Within r2SCAN+SOC, the (101) face of Hf4CuGa (space group #124) (6.1 Å film) is found to have a workfunction of 3.77 eV.

The (111) face of L12 UIr3 (11.6 Å film) was studied in HSEsol, where its workfunction equals 4.35 eV.

Within hybrid DFT (HSE06), the (010) face of Mg2GaGe (space group #11) (6.0 Å film) is found to have a workfunction of 4.08 eV.

The (010) face of PtPdIn (space group #12) (6.2 Å film) was studied in BLYP, where its workfunction equals 4.16 eV.

An antimony dopant on a tantalum site (Sb_Ta) (next to 13 Ta and 1 Te) in a sheet of Ta5Te2 (1 in 20) was studied in hybrid DFT (HSE06) (remark: doubtful), where its workfunction equals 4.10 eV.

Within hybrid DFT (HSE06), the (110) surface of Pt2Ni3Al5 (space group P2/m) (8.2 Å film) is found to have a workfunction of 4.50 eV.

The (100) surface of Ti3SnC (space group P4/mbm) (11.8 Å film) was studied in r2SCAN+SOC, where its workfunction equals 2.83 eV.

Within DFT (PBEsol), the (001) surface of AgCuAu2Sn2 (space group Immm) (20.3 Å film) is found to have a workfunction of 4.60 eV.

When Ir (fcc, Fm-3m) is measured, the work function is 5.3 eV (polycrystal). The (311) face of face-centered cubic iridium (10.4 Å film) was studied in hybrid DFT (HSE06), where its workfunction equals 5.33 eV.

Within sX-LDA, the (001) surface of BaSi2 (space group P4332) (5.0 Å film) (remark: doubtful: the k-mesh, or the interpolation on it, may be too coarse) is found to have a workfunction of 3.22 eV.

Within vdW-DF-cx, the (001) surface of SrNi4P2 (space group P42/mnm) (7.0 Å film) is found to have a workfunction of 3.08 eV.

The (110) face of LaYInGa (space group #99) (13.0 Å film) was studied in DFT-LDA, where its workfunction equals 3.66 eV.

Within mBEEF, the (101) face of MgSc5Pt4 (space group #123) (9.8 Å film) is found to have a workfunction of 3.88 eV.

Within BEEF-vdW, the (11-20) face of PtCoGe (space group #156) (4.0 Å film) is found to have a workfunction of 4.88 eV.

The (100) face of CoPdAs6 (space group #12) (8.4 Å film) was studied in DFT (PBEsol), where its workfunction equals 4.67 eV.

The (10-10) face of Sc3Pt4In (space group #166) (5.3 Å film) was studied in r2SCAN+SOC, where its workfunction equals 3.76 eV.

Within v2-sregTM, the (001) face of Ca2Pd6Sb (space group #12) (12.1 Å film) is found to have a workfunction of 4.59 eV.

Within DFT (PBEsol), the (100) face of La3Co2Si2N3 (space group #139) (7.5 Å film) is found to have a workfunction of 2.93 eV.

Within hybrid DFT (HSE06), the (110) face of Nb5Cr4Fe (space group #123) (4.3 Å film) is found to have a workfunction of 4.33 eV.

Within DFT (PBEsol), the (11-20) face of CaScPt2Ga2 (space group #164) (8.7 Å film) is found to have a workfunction of 3.90 eV.

Within HSE12s, a (100) surface slab of TiAu (about 14 Å thick) (remark: doubtful) is found to have a workfunction of 4.28 eV.

Within hybrid DFT (HSE06), the (110) face of Li2PtAl (space group #216) (12.7 Å film) is found to have a workfunction of 3.88 eV.

Within DFT (r2SCAN), the (001) face of ScPtGe (space group #62) (7.4 Å film) is found to have a workfunction of 3.54 eV.

The (110) surface of Sc3NiZn2 (space group P4/mmm) (6.8 Å film) was studied in DFT (PBEsol), where its workfunction equals 3.78 eV.

A nanosheet of ordered Hf0.5Ti0.5SSe (space group #10) (1 layer) was studied in DFT-LDA, where its workfunction equals 5.76 eV.

The (10-10) face of PtAs (space group #194) (6.7 Å film) was studied in EV93, where its workfunction equals 4.45 eV.

The (100) face of Pt7Ga2Sn (space group #139) (8.1 Å film) was studied in r2SCAN+SOC, where its workfunction equals 4.98 eV.

Within hybrid DFT (HSE06), the (110) face of Ta5Cu (space group #12) (9.6 Å film) is found to have a workfunction of 3.80 eV.

The (10-10) surface of hR24-WB3 (space group R-3m) (4.5 Å film) was studied in hybrid DFT (HSE06), where its workfunction equals 5.40 eV.

The (101) face of YCu4Al2 (space group #139) (7.9 Å film) was studied in r2SCAN+SOC, where its workfunction equals 4.80 eV.

Within r2SCAN+rVV10, the (001) face of Ta2Mn (space group #139) (19.3 Å film) is found to have a workfunction of 4.50 eV.

The (100) face of Pd2Cu2InSn (space group #107) (3.8 Å film) was studied in vdW-DF2, where its workfunction equals 4.49 eV.